DFT results

Formula  Symmetry  Method  Volume [Å³/atom]
NbSnF₆  P2₁/c  r2SCAN+rVV10  14